First-principles data

Compound  Space group  Functional  Resistivity times mean free path along worst axis [×10⁻¹⁶ Ω m²]
PrNi4B  P6/mmm  r²SCAN  29.3
Ca5Pd  Pmma  r²SCAN  26.5
RhAg8  I4/mmm  r²SCAN  14.1
Th2Pd  I4/mcm  r²SCAN  14.3